Simulation summary

LDA run on Na3BaCa2Sb2Bi (Amm2) finished: hole effective mass (harmonic mean over directions) = 0.223 m0
LAK run on tetragonal Rb2TeCl4I2 (#87) finished: hole effective mass (harmonic mean over directions) = 1.323 m0
PBEsol run on tetragonal ordered Ba0.8Ca0.2F2 (#87) (remark: doubtful) finished: hole effective mass (harmonic mean over directions) = 3.573 m0
MS2 run on SrCaPd2O6 (Amm2) finished: hole effective mass (harmonic mean over directions) = 2.284 m0
r2SCAN run on Rb6BiAsS8 (P-43m) (remark: doubtful) finished: hole effective mass (harmonic mean over directions) = 2.828 m0
r²SCAN+rVV10+SOC run on monoclinic SnIn2Br2I2 (#12) finished: hole effective mass (harmonic mean over directions) = 0.676 m0
r2SCAN run on monoclinic ordered Sn0.25Ge0.75Se0.75Te0.25 (#8) (remark: doubtful) finished: hole effective mass (harmonic mean over directions) = 0.253 m0
LDA run on tetragonal ordered Ga0.5Al0.5Sb (#122) finished: hole effective mass (harmonic mean over directions) = 0.093 m0
HSE06 run on monoclinic CdPb2O2I2 (#12), sheet, 1L (remark: doubtful) finished: hole effective mass (harmonic mean over directions) = 0.734 m0
r2SCAN run on monoclinic Rb2TeBrCl3I2 (#8) finished: hole effective mass (harmonic mean over directions) = 1.233 m0, Hill shear modulus = 4.76 GPa, polycrystalline Young's modulus (Hill) = 12.31 GPa, alloy formation enthalpy from the I4/m parent compounds Rb2TeBr4I2 and Rb2TeCl4I2 = 1.461 meV/atom, Poisson's ratio from the Hill-averaged bulk and shear moduli = 0.293, polycrystalline longitudinal elastic wave velocity v_l = 2.100 km s⁻¹
BEEF-vdW run on triclinic ordered AgZnAl0.5Ga0.5Se3 (#1) (remark: doubtful: the gap is so narrow that the bands may be inverted) finished: hole effective mass (harmonic mean over directions) = 0.944 m0
r²SCAN+SOC run on rhombohedral InZnAsSe (#160) finished: hole effective mass (harmonic mean over directions) = 0.110 m0
rMS-RPBEl run on trigonal AlInBP3 (#156) finished: hole effective mass (harmonic mean over directions) = 0.292 m0
r²SCAN+D3(BJ)+SOC run on monoclinic Mo2WS6 (#8), sheet, N = 4 layers finished: hole effective mass (harmonic mean over directions) = 0.834 m0
r2SCAN run on Rb2KCu3AsP (R3m) finished: hole effective mass (harmonic mean over directions) = 1.155 m0, Hill shear modulus = 8.43 GPa, polycrystalline Young's modulus (Hill) = 22.81 GPa, alloy formation enthalpy from the R-3m parent compounds Rb2KCu3As2 and Rb2KCu3P2 = -0.378 meV/atom, Poisson's ratio from the Hill-averaged bulk and shear moduli = 0.353, polycrystalline longitudinal elastic wave velocity v_l = 3.028 km s⁻¹
PBEsol run on orthorhombic ordered CdSe0.4S0.2Te0.4 (#44) (remark: doubtful: the gap is so narrow that the bands may be inverted) finished: hole effective mass (harmonic mean over directions) = 0.413 m0
r2SCAN run on orthorhombic SnAl2PbO6 (#38) finished: hole effective mass (harmonic mean over directions) = 1.262 m0, frequency of the highest optical mode at Γ in the computed cell = 807.0 1/cm
r²SCAN+rVV10 run on orthorhombic NaFrS (#63) (remark: doubtful) finished: hole effective mass (harmonic mean over directions) = 1.221 m0
GLLB-SC run on WSSe (Pm), sheet, 2 layers finished: hole effective mass (harmonic mean over directions) = 1.162 m0
HSE06+D3(BJ) run on rhombohedral AcFBrI (#160) (remark: doubtful) finished: hole effective mass (harmonic mean over directions) = 0.939 m0
r2SCAN run on ZnSiP2 (Fdd2) finished: hole effective mass (harmonic mean over directions) = 0.295 m0; vs expt.: ZnSiP2 (I-42d): hole mass 0.4 m_e (300 K, Hall effect)
r2SCAN run on zinc-blende BePo finished: hole effective mass (harmonic mean over directions) = 0.195 m0
BEEF-vdW run on CsLiTlBi (R3m) finished: hole effective mass (harmonic mean over directions) = 0.385 m0
r2SCAN run on monoclinic ordered Cd0.8Hg0.2Te (#8) finished: hole effective mass (harmonic mean over directions) = 0.161 m0
r2SCAN run on tetragonal LiO2Cl (#138) finished: hole effective mass (harmonic mean over directions) = 4.739 m0
PBEsol run on monoclinic ordered Al2Se1.5S0.5Te (#8) (remark: doubtful) finished: hole effective mass (harmonic mean over directions) = 0.559 m0
r²SCAN+D3(BJ) run on Hf2ZrSn2S10 (Cm), sheet, 2 layers finished: hole effective mass (harmonic mean over directions) = 0.448 m0
r²SCAN+rVV10 run on monoclinic Bi2OS2 (#12), sheet, N = 2 layers finished: hole effective mass (harmonic mean over directions) = 1.083 m0
GAM run on NaLiPb2S3 (Cm) (remark: doubtful) finished: hole effective mass (harmonic mean over directions) = 1.570 m0
r2SCAN run on trigonal Bi2AcLi2Rb (#164) finished: hole effective mass (harmonic mean over directions) = 0.236 m0
PBEsol run on moganite (SiO2) (C2/c) finished: hole effective mass (harmonic mean over directions) = 2.917 m0
r²SCAN+rVV10 run on orthorhombic CuScSrTe3 (#63) finished: hole effective mass (harmonic mean over directions) = 0.295 m0